[AM05] ScIn3GaN5 (11-20) surface [No. 160], film 6.9 angstroms in thickness: computed energy gap = 0.97 eV
[r2SCAN-L] ZrSiC2 [No. 156], neutral Li interstitial defect, supercell size: 36 atoms, reference: pure elements (remark: doubtful: it includes the strain energy of another functional's geometry): ΔEf = 0.66 eV
[DFT-PBEsol] Ga2AlBAs4 [No. 160] (remark: doubtful: the gap is so narrow that the bands may be crossed or inverted): computed Eg^dir = 0.126 eV
[DFT-HSE06] Ti2Ge (101) surface [No. 140], film 11.7 angstroms in thickness: work function = 3.62 eV
[DFT-PBEsol] TiS2, Ti-site Ta in a sheet, doped with 11.1% tantalum: average DOS within approximately ±0.4 eV of the Fermi level = 0.317 states/eV per atom
[DFT-r2SCAN] Y2AuIn8 [No. 65], neutral Y antisite on the In site (site 3 of 3), simulation box of 33 atoms: average DOS within approximately ±0.4 eV of the Fermi level = 0.408 states/eV per atom
[MACE-MPA-0 (machine-learned potential)] GaTaO4 (010) surface [No. 60], film 5.8 angstroms in thickness: surface energy per unit area = 0.41 J/m^2
[r2SCAN+SOC] Zr2TaC2N (11-20) surface [No. 156], film 4.8 angstroms in thickness: work function = 3.44 eV
[BLYP] YLuNi2In4 [No. 38]: average DOS within approximately ±0.4 eV of the Fermi level = 0.514 states/eV per atom
[DFT-HSE06] Ru3Co4Cu [No. 8]: average DOS within approximately ±0.4 eV of the Fermi level = 0.495 states/eV per atom, spin polarization around the Fermi energy = -20.30 %, maximum local spin moment = 2.148 Bohr magnetons
[HSE06+D3(BJ)] ZrTi2SnS8 [No. 156], neutral vacancy on the Ti sublattice (site 2 of 2), supercell size: 36 atoms, reference: pure elements (remark: doubtful: it includes the strain energy of another functional's geometry): ΔEf = 5.38 eV
[MEAM (force field)] Ca5Mg [P4/mmm], (110) surface, 8.4 Å film: surface energy per unit area = 0.48 J/m^2
[DFT-PBEsol] Zr3Pd2Zn [No. 99], neutral vacancy on the Zn sublattice, simulation box of 24 atoms: average DOS within approximately ±0.4 eV of the Fermi level = 0.850 states/eV per atom
[DFT-r2SCAN] LaAuIn3 [Fmm2]: average DOS within approximately ±0.4 eV of the Fermi level = 0.300 states/eV per atom, isotropic shear modulus μ (Hill approximation) = 31.17 GPa, Young's modulus (Voigt–Reuss–Hill average) = 81.69 GPa, ν_VRH = 0.310, vL (polycrystal) = 3.574 km s⁻¹, S-wave velocity of the polycrystalline material = 1.874 km s⁻¹
[DFT-HSE06] MgSnSb2 (110) surface [No. 122], film 6.9 angstroms in thickness: ionization potential = 5.17 eV
[DFT-PBEsol] Al8As3Sb5 [Pm], neutral Al vacancy (site 4 of 6), 64-atom cell, from the pure elements (remark: doubtful): ΔEf = 2.67 eV
[DFT (LDA)] FeF2, thin film exposing the (001) face, around 10 angstroms thick, outermost fluorine swapped out for chlorine: conduction band minimum below the vacuum level = 5.63 eV
[HSEsol] YPdTl [No. 157]: average DOS within approximately ±0.4 eV of the Fermi level = 0.505 states/eV per atom
[DFT-r2SCAN] Ta4SnC2P, thin film exposing the (11-20) face, ca. 8 Å thick, in the ordered crystal's own setting, outermost Sn sites occupied by Al: work function = 4.14 eV
[DFT (LDA)] K2S2O5 (010) surface [No. 11], film 12.3 angstroms in thickness (remark: doubtful: it includes the strain energy of another functional's geometry): surface energy per unit area = 0.35 J/m^2
[MACE-MPA-0 (machine-learned potential)] TlAsP2Se6 [No. 4]: average volume per atom = 30.5 Å3/atom
[DFT-PBEsol] NpOSe [No. 129], neutral vacancy on the Se sublattice, supercell size: 24 atoms, reference: pure elements: ΔEf = 1.96 eV
[DFT-PBEsol] Y4TeSe2 [No. 166], neutral Se self-interstitial, supercell size: 28 atoms, reference: pure elements: ΔEf = -3.43 eV
[DFT-PBEsol] Ba5Ga5Sn [No. 187], Ba-site Hf (14-fold site), 1/15 substitution: substitutional energy = 1.81 eV